{"formula": "unsupported (010) nanosheet comprising 6 cationic layers of m-HfO2 (P21/c)", "case": "with 1 NH3 taken up on each face per 26 Å² cell", "xc": "r2SCAN+rVV10", "remark": "not checked against measurements", "mean bond length of OH bound to 2 cations (at the surface) [Å]": 2.15, "mean Bader charge of OH bound to 2 cations (at the surface) [e]": -0.69}
{"formula": "a free-standing (101) film of 8 cation layers cut from polar orthorhombic (Pca21) ZrO2", "case": "polar axis c, with 3 HCl taken up on each face per 37 Å² cell", "xc": "r2SCAN+rVV10", "remark": "not checked against measurements; it may have no barrier to the lower form; only metastable", "mean bond length of OH bound to 2 cations (inside the film) [Å]": 2.20, "mean Bader charge of OH bound to 2 cations (inside the film) [e]": -0.74}
{"formula": "freestanding (111)-oriented Hf0.5Zr0.5O2 thin film 8 cation layers thick, cut from the ferroelectric orthorhombic Pca2_1 phase", "case": "polar axis c, Hf and Zr in alternate planes, with 4 H2O taken up on each face per 45 Å² cell", "xc": "r2SCAN+rVV10", "remark": "not checked against measurements", "mean bond length of OH bound to 2 cations (at the polarization's negative face) [Å]": 2.14, "mean Bader charge of OH bound to 2 cations (at the polarization's negative face) [e]": -0.69, "mean Bader charge of H2O bound to no cations (at the polarization's negative face) [e]": 0.01, "mean bond length of H2O bound to 1 cation (at the polarization's negative face) [Å]": 2.27, "mean Bader charge of H2O bound to 1 cation (at the polarization's negative face) [e]": 0.01}